Simulation summary

When Ga on Zr's site next to a vacancy of O in monoclinic ZrO2 (P21/c) (charge 0, spin 1/2, on the O site with 3 Zr at a mean 2.09 Å, about C1 symmetry, nucleus: Zr with 6 O at 2.04 to 2.26 Å, with the most spin) is calculated with DD-PBE0 on HSE06 geometries (remark: hardly checked against measurements for such a metal; this charge is never the stable one; the orbital term is left out, and may be large; the isotropic part lacks core polarization), the b(⁹¹Zr) (axial hf coupling, A∥ = a + 2b) is -13.1 MHz.